First-principles data

monoclinic KNi2AlO6 (space group Cm) by r2SCAN+rVV10 => density 3.64 g/cm3, E_hull (compound itself excluded from the hull) 8 meV per atom, E_coh per atom 4.94 eV per atom
trigonal Ta4C2PCl (space group P-3m1) by r2SCAN+rVV10 => cell volume per atom 14.4 Å^3/atom